CH3CH2I(ads) → CH2CH2I(ads) + H(ads) on Ru(0001) with 1.3 nm⁻² of preadsorbed 1,5-cyclooctadiene, 1.59 nm² cell, cod: 1,5-cyclooctadiene; r²SCAN+rVV10//rev-vdW-DF2 (remark: the same calculation in rev-vdW-DF2 missed its lab check on clean surfaces' barriers; the saddle is mainly another motion than the bond's breaking; a reactant or product has no intact minimum; the clean surface's cell may differ in width; the clean surface's value is doubtful; further bonds break past the saddle); energy of the transition state less that on the clean surface, both relative to the gas: 0.23 eV